Simulation summary

Hf6In5Sb (Cmmm), (010) surface, 19.8 Å film by HSE → calculated electronic band gap 0.00 eV
tetragonal RhPt2Ni5 (I4/mmm, No. 139) by r2SCAN+rVV10 → calculated electronic band gap 0.00 eV
orthorhombic BaNiGe (Pnma, No. 62), (010) surface plane, 4.2 Å thick film by vdW-DF2 → calculated electronic band gap 0.17 eV
tetragonal Mn2AlSi (P4/mmm, No. 123) by r2SCAN+rVV10 → calculated electronic band gap 0.00 eV